| crystal | case | functional | remark | result |
|---|---|---|---|---|
| non-crystalline In–Ga–Zn oxide with [In]:[Ga]:[Zn] = 3:1:1 | O atom (bonded to 2 In and 1 Zn; 3.33 Å from the defect) at an O vacancy holding two H (charge +2; as one H on metal and a hydroxyl; the missing O was bonded to 3 In; nearest metals In at 1.8 Å, In at 2.5 Å, In at 2.7 Å, Zn at 3.3 Å and In at 3.5 Å) | LAK on r²SCAN geometries | such values missed their lab check; a learned potential made the glass | C_Q(¹⁷O) -4.19 MHz |
| a-In-Zn-O (cation ratio In:Zn = 1:1) | O atom (bonded to 3 In and 1 Zn; 2.91 Å from the defect) at an O vacancy (charge 0; the missing O was bonded to 2 In and 1 Zn; nearest metals In at 1.7 Å, Zn at 2.0 Å, In at 2.2 Å, In at 3.1 Å and Zn at 3.8 Å) | r2SCAN meta-GGA | not checked against measurements; a learned potential made the glass; with the core hole its sign may differ | initial-state contribution to the O 1s binding energy shift from the average over O atoms in the defect-free film 0.10 eV; initial-state ΔBE(O 1s) vs. the same atom without the defect 0.16 eV |